Simulation summary

compound	symmetry	case	functional	remark	quadrupole coupling eQVzz/h of ¹¹⁵In [MHz]	net spin on the atom (in its Voronoi cell) [electrons]
indium gallium zinc oxide (InGaZnO4)	P2/m, #10	vacancy-tin pair (V_Zn–Sn_In), Ga and Zn ordered in rows, charge 0, spin 1/2, on the In site with 6 O at a mean 2.19 Å, about C1 symmetry, nucleus: In with 6 O at 2.13 to 2.24 Å, 3.3 Å from the atom with the most spin	DD-PBE0 on HSE06 geometries	this charge is never the stable one	203	-0.001